Simulation summary

compound, case, functional, remark, ΔEB(O 1s) with respect to the pristine-film O average [eV]
amorphous InGaZnO4, "O atom (of a hydroxyl; neighbours Zn at 1.99 Å (which has 4 O), Zn at 2.04 Å (6 O), In at 2.15 Å (6 O); H at 1.007 Å; 1.01 Å from the defect) at interstitial H (charge +1; as a hydroxyl; nearest metals Zn at 2.3 Å, Zn at 2.3 Å, Zn at 2.6 Å, Zn at 2.6 Å and In at 2.8 Å)", HSE06 ΔSCF on r²SCAN geometries, "a learned potential made the glass; without the cell's charged background, about 0.2 eV higher per unit of positive charge", 0.83